h-BN, beryllium on the boron site adjacent to carbon on the nitrogen site, at the measured lattice, charge 0, spin 1, about C2v symmetry, nucleus: N with 3 B at 1.44 to 1.46 Å, 2.4 Å from the atom with the most spin, mean of 2 alike by DD-PBE0 on HSE06 geometries (remark: the ground state is unsure) → isotropic ¹⁴N hyperfine coupling a 7.07 MHz, axial ¹⁴N hyperfine coupling b (A∥ = a + 2b) -1.18 MHz, quadrupole coupling eQVzz/h of ¹⁴N 0.22 MHz, net spin on the atom (in its Voronoi cell) 0.074 electrons
hydroxylated MgO(111) at a bridging-OH coverage of 13.1 per nm², band of the O-H stretch of OH bonded to three Mg (2 modes per cell) at the reacting site after the step O-H* + Hf(NMe2)4 → O-Hf(NMe2)3* + HNMe2, A_cell = 0.9 nm² by r2SCAN+rVV10 (remark: the product may have lower forms) → mean length of the stretching bonds 0.957 Å, Cartesian force constant between the bond's two atoms (along the bond) 51.5 eV/Å²
3C-SiC (space group F-43m), Mn on Si's site, net spin 4 μB at charge -1 and 5 μB at charge -2 by HISS (remark: such values missed their lab check) → emission width at 0 K (hole capture at charge -2) 0.36 eV
amorphous InGaZnO_x (In/Ga/Zn molar ratio 5/1/3), O atom (bonded to 4 In; 3.46 Å from the defect) at an O vacancy holding one H (charge -1; as H on metal; the missing O was bonded to 2 In, 1 Ga and 1 Zn; nearest metals Ga at 1.8 Å, In at 2.1 Å, In at 2.2 Å, Zn at 2.2 Å and In at 3.5 Å) by HSE06 on r2SCAN geometries (remark: such values missed their lab check; a learned potential made the glass; it may ionize in a larger cell; metals trap two of the electrons, and in HSE06 such forms are almost never as stable as charge +1) → quadrupole coupling C_Q of ¹⁷O -2.23 MHz